DFT results

Compound  Symmetry  System  Method  Remark  Surface energy [J/m²]  expt.
PtCu2  No. 71  (110) surface plane, film 10.9 angstroms in thickness  PBE  -  1.32  -
LaO  Fm-3m  (110) surface, 10.8 Å film  SevenNet-l3i5 (machine-learned potential)  -  0.82  -
ordered Cs3OI0.5Cl0.5  No. 187  (11-20) surface plane, film 16.2 angstroms in thickness  PBE  -  0.06  -
L21 MnNi2Sb  -  (110) surface plane, film 8.4 angstroms in thickness  r2SCAN  doubtful: it includes the strain energy of another functional's geometry  0.95  -
TiNiGa  P-62m  (10-10) surface, 17.4 Å film  PW91  doubtful: it includes the strain energy of another functional's geometry  2.25  -
Ge2SiC  No. 31  (100) surface plane, film 9.3 angstroms in thickness  optB86b-vdW  doubtful: it includes the strain energy of another functional's geometry  1.51  -
B1 ScP  -  (110) surface plane, film 5.6 angstroms in thickness  PET-OMat-S (machine-learned potential)  -  1.61  -
bcc Fe  No. 229  (001) surface plane, film 8.5 angstroms in thickness  PBE  -  2.53  Fe (Im-3m): mean surface energy 1.95 J/m² (in ultra high vacuum or helium)
ordered Cd0.5Zn0.5S0.5Se0.5  No. 156  (11-20) surface plane, film 8.2 angstroms in thickness  Stillinger-Weber (force field)  -  0.93  -
SnP  No. 107  (100) surface plane, film 9.7 angstroms in thickness  PW91  doubtful: it includes the strain energy of another functional's geometry  0.65  -
ordered AlP0.2As0.8  No. 44  (100) surface plane, film 6.0 angstroms in thickness  PET-OMat-S (machine-learned potential)  -  0.77  -
RuCoAl  No. 107  (100) surface plane, film 7.1 angstroms in thickness  PBEsol  -  2.81  -
Nb2C  No. 164  (11-20) surface plane, film 7.8 angstroms in thickness  PBE  doubtful: it includes the strain energy of another functional's geometry  2.90  -
Ag  No. 225  (111) surface plane, film 7.2 angstroms in thickness  PBE  -  0.77  Ag (Fm-3m): mean surface energy 1.14 J/m² (crystal-vapor)
Ta2O5  No. 65  (010) surface plane, film 6.6 angstroms in thickness  SevenNet-0 (machine-learned potential)  -  0.61  -
zinc-blende CdTe  F-43m  (110) surface, 7.0 Å film  revPBE  doubtful: it includes the strain energy of another functional's geometry  0.22  -
ZnO  P42/mnm  (100) surface, 5.6 Å film  rigid-ion Morse (force field)  -  0.94  -
MnPtSb  F-43m  (110) surface, 8.8 Å film  PBEsol  doubtful: it includes the strain energy of another functional's geometry  1.34  -
Fe2Si  No. 139  (001) surface plane, film 17.6 angstroms in thickness  PBEsol  -  3.16  -
HfSiC2  No. 160  (11-20) surface plane, film 9.8 angstroms in thickness  PBEsol  -  1.55  -
ordered ZnS0.4Se0.2Te0.4  No. 44  (010) surface plane, film 8.2 angstroms in thickness  PBE  -  0.27  -
GeSc2SeTe3  No. 44  (010) surface plane, film 8.7 angstroms in thickness  r2SCAN  doubtful: it includes the strain energy of another functional's geometry  0.34  -
BaFe2S4  No. 87  (100) surface plane, film 10.9 angstroms in thickness  LDA  doubtful  0.44  -
ordered Si0.5Ge0.5O2  No. 113  (100) surface plane, film 8.7 angstroms in thickness  PBE  -  0.84  -